DFT results

compound	case	method	remark	e²qQ/h for ⁶⁹Ga [MHz]	EFG asymmetry parameter η
wurtzite GaN	In–F complex (In_{Ga}–F_{N}), charge +1, spin 1/2, about Cs symmetry, nucleus: Ga with 4 N at 1.93 to 1.95 Å, 3.26 Å from the atom with the most spin, mean of 2 alike	HSE06 hybrid DFT	this charge is never the stable one; the sign means little, as η is near 1	3.76	0.98